Computed values

With PBEsol+DMFT, we obtain for a (10-10) slab of YPd2Sn [P6_3/mmc] (film 3.9 angstroms in thickness) a largest lasting moment of a d shell in the paramagnet of 0.012 μB, a largest instantaneous moment of a d shell of 0.688 μB and a mass enhancement of the quasiparticles of 1.013.
With PBEsol+DMFT, we obtain for a sulfur-on-oxygen substitution in CaCu3O4 [Cmmm] (doped with 25% sulfur) a largest lasting moment of a d shell in the paramagnet of 0.418 μB and a largest instantaneous moment of a d shell of 0.860 μB.
With PBEsol+DMFT, we obtain for a (100) surface slab of Li5CuO4 (film thickness ~10 Å, plane indexed on the ordered lattice, K replacing the outermost Li atoms) a largest lasting moment of a d shell in the paramagnet of 0.020 μB and a largest instantaneous moment of a d shell of 0.804 μB.
With PBEsol+DMFT, we obtain for a (100) slab of Fe3Al4 [I4/mmm] (film 4.5 angstroms in thickness) a largest lasting moment of a d shell in the paramagnet of 2.228 μB and a largest instantaneous moment of a d shell of 2.538 μB.
With PBEsol+DMFT, we obtain for a (101) slab of Rh5Ni4 [I4/mmm] (film 6.6 angstroms in thickness) a largest lasting moment of a d shell in the paramagnet of 0.350 μB, a largest instantaneous moment of a d shell of 1.305 μB and a mass enhancement of the quasiparticles of 1.715.
With PBEsol+DMFT, we obtain for the (0001) surface of MnPt2Ni9 [P-3m1] (6.2 Å film) a largest lasting moment of a d shell in the paramagnet of 3.836 μB and a largest instantaneous moment of a d shell of 3.940 μB.
Calculations on the (100) surface of YCoRuGe2 [I-4m2] (6.1 Å film) with PBEsol+DMFT yield a largest lasting moment of a d shell in the paramagnet of 0.469 μB, a largest instantaneous moment of a d shell of 1.470 μB and a mass enhancement of the quasiparticles of 1.368.
With PBEsol+DMFT, we obtain for Rh3Ni4 [I4/mmm] a largest lasting moment of a d shell in the paramagnet of 0.275 μB, a largest instantaneous moment of a d shell of 1.298 μB and a mass enhancement of the quasiparticles of 1.706.
Calculations on CoCu8 [Immm] with PBEsol+DMFT yield a largest lasting moment of a d shell in the paramagnet of 1.112 μB, a largest instantaneous moment of a d shell of 1.621 μB and a mass enhancement of the quasiparticles of 2.539.
Calculations on VCo3Ni2 [C2/m] with PBEsol+DMFT yield a largest lasting moment of a d shell in the paramagnet of 0.629 μB, a largest instantaneous moment of a d shell of 1.891 μB and a mass enhancement of the quasiparticles of 1.900.
Calculations on a (311) slab of L12 Fe3Ga (film 4.3 angstroms in thickness) with PBEsol+DMFT yield a largest lasting moment of a d shell in the paramagnet of 2.379 μB and a largest instantaneous moment of a d shell of 2.655 μB.
Calculations on the (110) surface of CrIr5 [Amm2] (3.4 Å film) with PBEsol+DMFT yield a largest lasting moment of a d shell in the paramagnet of 2.161 μB and a largest instantaneous moment of a d shell of 2.876 μB.